Computed values

Compound & Space group & System & Functional & Remark & Result \\
\hline
LaPtInGa$_{2}$(100) surface & P4/nmm & 8.8 Å slab & OFR2 & - & density of states within about 0.2 eV of the Fermi level 0.608 states/eV per atom \\
fluorite-type PtSn$_{2}$ & - & Pd on the Sn site, 1/16 substitution & BEEF-vdW & - & density of states within about 0.4 eV of the Fermi level 0.384 states/eV per atom \\
IrNi$_{3}$B$_{2}$ & - & thin (100)-oriented layer, parent-cubic {111} orientation, with a thickness of about 11 Å & EV93 & - & density of states within about 0.2 eV of the Fermi level 0.522 states/eV per atom \\
Ag$_{2}$Zn$_{3}$Ga$_{2}$ & C2/m & - & DFT-PBEsol & doubtful: it relaxed to a cell whose proportions differ from the given one's by over 8% & density of states within about 0.2 eV of the Fermi level 0.309 states/eV per atom \\
Nb8Ir & I4/mmm & (100) surface, 14.5 Å film & vdW-DF2 & - & density of states within about 0.2 eV of the Fermi level 1.072 states/eV per atom \\
Hf$_{2}$Se$_{3}$(010) surface & C2/c & 11.1 Å slab & hybrid DFT (HSE06) & - & density of states within about 0.2 eV of the Fermi level 0.429 states/eV per atom \\
InAlBSb$_{3}$(010) surface & Imm2 & 6.2 Å slab & DFT (r2SCAN) & doubtful & work function 4.78 eV \\
Ir$_{2}$CoAl$_{4}$ & R$\bar{3}$m & neutral Al monovacancy (11-fold site), 28 atoms per supercell & PBEsol+DMFT & - & largest lasting moment of a d shell in the paramagnet 0.431 μB; largest instantaneous moment of a d shell 1.425 μB \\
MgScPt & Pnma & neutral Pt vacancy, 24-atom cell, from the pure elements & DFT (r2SCAN) & - & formation energy 3.19 eV \\
NaAsS2 & C2/c & (001) surface, 13.7 Å film & hybrid DFT (HSE06) & - & mean distance to the nearest neighbour 2.393 Å; distance between the film's outermost nuclei 11.23 Å; shortest distance between two atoms 2.165 Å \\
Sc$_{4}$Pd$_{2}$AgIn & R$\bar{3}$m & - & DFT (r2SCAN) & - & lattice constant a 4.788 Å; lattice constant c 23.53 Å; density 6.562 g/cm³; mean distance to the nearest neighbour 2.883 Å; shortest distance between two atoms 2.847 Å \\
AuPd2InSn2 & P-3m1 & (11-20) surface, 6.8 Å film & DFT (r2SCAN) & - & density of states within about 0.2 eV of the Fermi level 0.368 states/eV per atom \\
Ta$_{2}$V$_{2}$CN$_{3}$ & P3m1 & neutral C-on-N antisite defect (site 1 of 3), 32 atoms per supercell & vdW-DF2 & - & density of states within about 0.4 eV of the Fermi level 0.728 states/eV per atom \\
Ag$_{2}$MnI$_{4}$ & P$\bar{4}$2m & Cu on the Mn site, 1/4 substitution & PBEsol+DMFT & - & largest lasting moment of a d shell in the paramagnet 4.845 μB; largest instantaneous moment of a d shell 4.861 μB \\
Ba$_{2}$Cu$_{4}$Zn$_{5}$ & C2/m & Pt on the Cu site (next to 2 Cu and 4 Zn), 25% Pt-doped & r2SCAN+SOC & - & density of states within about 0.4 eV of the Fermi level 0.411 states/eV per atom \\
RuRh$_{4}$(10$\bar{1}$1) surface & R$\bar{3}$m & 6.9 Å slab & hybrid DFT (HSE06) & - & density of states within about 0.2 eV of the Fermi level 0.886 states/eV per atom \\
SrZr$_{2}$Pt$_{2}$ & I4/mmm & neutral Zr self-interstitial, relative to the pure elements, supercell of 25 atoms & DFT-PBEsol & - & formation energy 2.44 eV \\
AsP & - & Ge on the As site in a sheet, 6.25% Ge-doped & DFT (LDA) & - & electron affinity 5.01 eV \\
PtAu3In2 & C2/m & - & OFR2 & doubtful: it includes the strain energy of another functional's geometry & formation energy -0.23 eV per atom \\
YbAg$_{2}$Si$_{2}$(100) surface & I4/mmm & 6.2 Å slab & hybrid DFT (HSE06) & - & density of states within about 0.2 eV of the Fermi level 0.298 states/eV per atom \\
cesium strontium bromide(11$\bar{2}$0) surface & R3c & 12.5 Å slab & hybrid DFT (HSE06) & - & theoretical band gap 5.29 eV \\
TlCdAsBr$_{6}$(11$\bar{2}$0) surface & P312 & 6.9 Å slab & DFT-PBEsol & - & electron affinity 3.89 eV \\
orthorhombic perovskite lanthanum manganite & - & Ni on the Mn site, 1/8 substitution & DFT-PBEsol & - & substitution energy 1.44 eV \\
Mg$_{3}$PdAu & Cmcm & - & DFT (r2SCAN) & - & lattice constant a 4.679 Å; lattice constant b 15.87 Å; lattice constant c 4.683 Å; density 7.189 g/cm³; mean distance to the nearest neighbour 2.742 Å; shortest distance between two atoms 2.716 Å \\